DFT results

compound & system & method & remark & result \\
\hline
Cl substituting for Co at the coincidence interface of Si-terminated CoSi2(111) with Ta-terminated WC-type TaN(0001) & solute on an Co site 0.5 Å from the interface, one per 0.86 nm², 7:12 cell match, 10.9° rotation, TaN strain -2.2% and -2.2% & r2SCAN & not checked against measurements; an idealized interface, with no sites tried inside the TaN & segregation energy from a substitutional site in bulk CoSi2 (negative if bound) 0.49 eV \\
Si substituting for Co at the coincidence interface of Si-terminated CoSi2(111) with Ru(0001) & substituting on the most open Co site, one antisite atom per 0.86 nm², matched at 7:13 surface cells, rotated by 5.2°, Ru strained by 2% and 2% & r2SCAN & not checked against measurements; an idealized interface, with no sites tried inside the Ru & segregation energy from a substitutional site in bulk CoSi2 (negative if bound) -0.97 eV \\
Ti on the Si site at the Σ11 (113)[1-10] symmetric tilt grain boundary in fluorite CoSi2 & substitutional at the most compressed Si site, one solute per 0.94 nm² & r2SCAN & not checked against measurements; the solute relaxes over 1 Å off that site & segregation energy from a substitutional site in bulk CoSi2 (negative if bound) -0.29 eV \\
B substituting for Si at the coincidence interface of Si-terminated CoSi2(111) with two sheets of graphene & substituting on the most compressed Si site, one solute atom per 1.10 nm², matched at 3:7 surface cells, rotated by 10.9°, graphene strained by 0.1% and 0.1% & r2SCAN+rVV10 & not checked against measurements; an idealized interface, with no sites tried inside the graphene & segregation energy from a substitutional site in bulk CoSi2 (negative if bound) -0.45 eV \\
Cl substituting for Co at the coincidence interface of Si-terminated CoSi2(111) with Si-terminated 3C-SiC(111) & interfacial solute density of one atom per 1.10 nm², 9:13 surface cells in coincidence at 13.9°, SiC side strained by 1.5% and 1.5% & RPBE & not checked against measurements; an idealized interface, with no sites tried inside the SiC; a lower, rearranged form isn't counted & segregation energy from a substitutional site in bulk CoSi2 (negative if bound) (most stable site) -0.90 eV \\
Cl substituting for Co at the coincidence interface of Si-terminated CoSi2(111) with β-Si3N4(0001) & substituting on the most open Co site, one solute atom per 0.49 nm², matched at 4:1 surface cells, rotated by 0°, Si3N4 strained by -1.2% and -1.2% & r2SCAN & not checked against measurements; an idealized interface, with no sites tried inside the Si3N4; the solute relaxes over 1 Å off that site & segregation energy from a substitutional site in bulk CoSi2 (negative if bound) -1.38 eV \\
S substituting for Si at the coincidence interface of Si-terminated CoSi2(111) with Ti(0001) & substituting for Si on the interface plane, one solute atom per 0.86 nm², matched at 7:12 surface cells, rotated by 10.9°, Ti strained by -2.2% and -2.2% & r2SCAN & not checked against measurements; an idealized interface, with no sites tried inside the Ti; the partner has distorted; the host has moments that may be an artifact; the interface was relaxed in a higher electronic state & segregation energy from a substitutional site in bulk CoSi2 (negative if bound) -1.77 eV \\
Si substituting for Co at the coincidence interface of Si-terminated CoSi2(111) with bcc Ta(110) & substituting for Co 1.5 Å from the interface plane, one antisite atom per 1.22 nm², matched at 5:8 surface cells, rotated by 24.7°, Ta strained by 0.5% and -1.5% & r2SCAN & not checked against measurements; an idealized interface, with no sites tried inside the Ta & segregation energy from a substitutional site in bulk CoSi2 (negative if bound) 0.27 eV \\
S substituting for Si at the coincidence interface of Si-terminated CoSi2(111) with N-terminated wurtzite AlN(000-1) & solute on an Si site 2.1 Å from the interface, one per 1.10 nm², 9:13 cell match, 13.9° rotation, AlN strain 0.7% and 0.7% & r2SCAN & not checked against measurements; an idealized interface, with no sites tried inside the AlN & segregation energy from a substitutional site in bulk CoSi2 (negative if bound) -0.75 eV \\